Calculated properties

RPBE predicts that the O interstitial solute at the 86° (8 -9 1 5)/(4 -3 -1 -15) asymmetric GB in hcp-Ru (site at rank 1 of 143 in descending stability according to a machine-learned interatomic potential, solute atoms per area 0.97 nm⁻²) (remark: not checked against measurements) has a segregation energy E$_{seg}$, referenced to the lowest-energy site in bulk Ru (negative means segregation is favorable) of -1.96 eV.